Calculated properties

Ru impurity at the Σ7 (321)[-111] symmetric tilt grain boundary of face-centered cubic Ir, one solute atom per 0.83 nm²
functional: PBEsol
remark: the same calculation in r2SCAN missed its lab check
minimum segregation energy over all sites, relative to a substitutional site in bulk Ir (negative if bound): -0.03 eV